{"formula": "oxygen interstitial defect in amorphous In-Ga-Zn oxide of metal composition In:Ga:Zn = 2:1:1", "case": "charge -1, with O bonded to Ga at 1.82 Å, Zn at 2.04 Å, In at 2.13 Å", "xc": "r²SCAN", "remark": "a learned potential made the glass", "Bader charge of that O [e]": -1.09}
{"formula": "O interstitial in amorphous In-Zn-O (In:Zn = 1:3)", "case": "in the -1 charge state, where oxygen bonds to zinc atoms at 1.97, 2.02 and 2.03 Å", "xc": "r²SCAN", "remark": "a learned potential made the glass", "Bader charge of that O [e]": -0.93}